Computed values

When Hf3Ti2SiC6 (P31m) is calculated with PET-OMAD-S (machine-learned potential) (remark: doubtful: the cell and its end members may not have kept one structure), the energy of mixing from HfSiC2 and HfTiC2 in the P3m1 structure is 26.60 meV/atom.